DFT results

At the DFT (r2SCAN) level, Sc2CoNiGa10 (P4/mmm) shows a NN Co–Ga separation of 2.43 Å, a NN Ni–Ga separation of 2.44 Å, a distance between nearest gallium atoms of 2.57 Å and a NN Sc–Ga separation of 2.85 Å.
According to hybrid DFT (HSE06), Cs8Ga5H15 (Fd-3) has a calculated band-gap energy of 3.4 eV.
According to DFT (r2SCAN), HfCoPdZn (F-43m) has a mean Co spin moment together with the spin it induces in its surroundings of 1.18 μ_B.
At the hybrid DFT (HSE06) level, CsSe2 (C2/c) shows a calculated band-gap energy of 0.0 eV.
According to DFT (r2SCAN), SrPbZn2O2S2 (P3m1) has an electron effective mass for density of states calculations of 0.34 mₑ, an effective density of states in the conduction band at room temperature of 4.9e+18 per cm³, an energy offset of the second conduction band from the first of 0.54 eV, a hole effective mass of 2.4 mₑ, a valence-band density-of-states effective mass of 9.4 mₑ and a hole effective density of states (Nv) at room temperature of 7.2e+20 per cm³.
At the DFT (r2SCAN) level, Ac2NpO6 (Pnnm) shows an effective mass of electrons of 12.00 mₑ.
At the DFT (r2SCAN) level, Ca3Pd2Pt (Cmmm) (remark: metallic, and in good metals electrons carry most of the heat) shows a ratio of bulk modulus to shear modulus of 2.76, a P-wave velocity VP of 3.80 km/s, a transverse wave speed cT of 1.88 km/s, an average elastic wave velocity vm of 2.11 km/s, a ΘD of 226 K and a theoretical minimum κL of 0.55 W/m·K.
At the r²SCAN+rVV10 level, FeSn2(CN)6 (P-3) shows an average QTAIM atomic volume of Fe of 7.8 Å^3, an average QTAIM atomic volume of Sn of 25.6 Å^3, an average QTAIM atomic volume of C of 10.0 Å^3 and an average QTAIM atomic volume of N of 18.5 Å^3.
According to DFT (r2SCAN), Fe2Pt (C2/m) has an unsigned on-site spin magnetic moment (Fe, w/ SOC) of 3.12 μ_B, an unsigned on-site spin magnetic moment (Pt, w/ SOC) of 0.39 μ_B and a total spin moment (SOC included) of 6.38 μB per formula unit.
At the r²SCAN+U shifted to the HSE06 gap level, Cs7Co4F15 (P21/c) shows a long-wavelength refractive index of 1.54, an electronic part of the relative permittivity (εel) of 2.36, a refractive index n (λ = 589 nm) of 1.55, a zero-frequency electronic birefringence Δn(0) of 0.005, an optical anisotropy Δn (589 nm) of 0.006 and an Abbe number of 75.
According to DFT (r2SCAN), PdPtAuSn (I-4m2) (remark: metallic, and in good metals electrons carry most of the heat) has a ratio of bulk modulus to shear modulus of 11.7, a P-wave velocity VP of 3.51 km/s, a transverse wave speed cT of 0.97 km/s, an average elastic wave velocity vm of 1.11 km/s, a ΘD of 129 K and a theoretical minimum κL of 0.46 W/m·K.
At the r²SCAN+U level, CuMnP2O7 (C2) shows a band gap pressure coefficient of -8.4 meV/GPa, a calculated volume deformation potential of the band gap aV of 0.92 eV, a calculated volume deformation potential of the minimum direct band gap of 0.82 eV, a log-log slope of magnetic moment versus volume of 0.12 and a B of 110 GPa.
According to r²SCAN+U+rVV10, In2CrCl4 (I4/mmm) has an optical reflectivity R at 450 nm of 15 %, an optical reflectivity R at 550 nm of 15 %, an optical reflectivity R at 633 nm of 12 % and an optical reflectivity R at 650 nm of 12 %.
At the r²SCAN+U level, Na3LiCrSbO6 (C2) shows a formation energy of -2.1 eV per atom.
According to DFT (r2SCAN), Ti4GaAl5 (P4/m) has a bulk modulus of 120 GPa.
At the DFT (r2SCAN) level, Cu2PdSi (I-4m2) shows an average QTAIM atomic volume of Cu of 10.8 Å^3, an average QTAIM atomic volume of Pd of 15.4 Å^3 and an average QTAIM atomic volume of Si of 12.9 Å^3.
At the r²SCAN+rVV10 level, TaH6C2O2Br3 (P-1) shows an electric field gradient Vzz at Ta of -25.0 ×10²¹ V/m², a Ta-site field-gradient asymmetry parameter of 0.57, an abs(CQ) for Ta of 1917 MHz and a highest zero-field quadrupole resonance frequency of the Ta nuclei of 397 MHz.
According to DFT (r2SCAN), antiperovskite Ni3ZnC has a wavelength of the dip in reflectivity of 390 nm and a reflectance at the dip minimum of 30 %.
At the DFT (r2SCAN) level, Ta5Nb4Mo (P4/mmm) (remark: metallic, and in good metals electrons carry most of the heat) shows a ratio of bulk modulus to shear modulus of 3.91, a P-wave velocity VP of 4.53 km/s, a transverse wave speed cT of 1.98 km/s, an average elastic wave velocity vm of 2.23 km/s, a ΘD of 255 K and a theoretical minimum κL of 0.69 W/m·K.
At the r²SCAN+rVV10 level, BaGa2Se4 (Cccm) shows a DOS-weighted average of E − E_VBM over occupied Se 4p states of -1.70 eV.
At the r²SCAN+rVV10 level, Rb3MgGe2Br9 (P-3m1) shows an average QTAIM atomic volume of Rb of 30.8 Å^3, an average QTAIM atomic volume of Mg of 5.9 Å^3, an average QTAIM atomic volume of Ge of 16.4 Å^3 and an average QTAIM atomic volume of Br of 38.4 Å^3.
At the DFT (r2SCAN) level, neodymium orthovanadate (I4_1/amd) shows an electron effective mass for density of states calculations of 1.1 mₑ, an effective density of states in the conduction band at room temperature of 3e+19 per cm³, an energy offset of the second conduction band from the first of 0.72 eV, a hole effective mass of 4.2 mₑ, a valence-band density-of-states effective mass of 7.7 mₑ and a hole effective density of states (Nv) at room temperature of 5.3e+20 per cm³.
According to DFT (r2SCAN), Ta7Nb5 (Immm) has a tantalum 5d density of states at the Fermi energy per eV per tantalum atom of 1.09 and a niobium 4d density of states at the Fermi energy per eV per niobium atom of 1.14.
According to DFT (r2SCAN), PdCu8 (I4/mmm) has a number of 4d electrons per palladium atom in filled states of 9.5, a mean energy of the filled palladium 4d states measured from the Fermi level of -3.18 eV, a number of 3d electrons per copper atom in filled states of 9.8 and a mean energy of the filled copper 3d states measured from the Fermi level of -2.84 eV.
At the DFT (r2SCAN) level, NiAgSn2 (P-3m1) shows an average QTAIM atomic volume of Ni of 14.3 Å^3, an average QTAIM atomic volume of Ag of 20.7 Å^3 and an average QTAIM atomic volume of Sn of 22.1 Å^3.
At the r²SCAN+U level, CeCo(PO4)2 (C2/m) shows a mean atomic volume of 12 A^3/atom.
At the r²SCAN+rVV10 level, DyPoBr (Pmmn) (remark: 4f levels left out) shows a calculated lowest direct bandgap of 1.34 eV, a calculated SOC-corrected band gap of 0.70 eV and a calculated direct gap Eg,dir with spin-orbit coupling included of 0.92 eV.
According to DFT (r2SCAN), CaIr2Si2 (P4/nmm) has an interband imaginary permittivity ε″ at 3 eV of 10 and an interband imaginary permittivity ε″ at 5 eV of 6.0.
According to r²SCAN shifted to the HSE06 gap, RbPbSbO4 (P2_1/m) has an index of refraction at 589 nm for light polarized perpendicular to the ab-plane of 1.83, a n (E ∥ b, λ = 589 nm) of 1.87 and an a-axis refractive index at 589 nm of 1.88.
At the r²SCAN+U level, LuNi7O12 (Im-3) shows an unscreened intraband plasma energy of 2.65 eV, a solar absorptance αs (opaque) of 63 %, a daylight transmittance of a 10 nm film of 58 % and an average interband ε₂ between 800 and 2500 nm of 13.
According to DFT (r2SCAN), TiNb2Al (P4/mmm) (remark: elastically unstable) has an elastic modulus c11 of 154 GPa, an elastic modulus c12 of 200 GPa, an elastic modulus c13 of 98.3 GPa, an elastic modulus c33 of 246 GPa, an elastic modulus c44 of 69.0 GPa and an elastic modulus c66 of 117 GPa.
At the r²SCAN+U level, Cu3Co4ZrO12 (Im-3) shows an elastic modulus c11 of 426 GPa, an elastic modulus c12 of 159 GPa and an elastic modulus c44 of 118 GPa.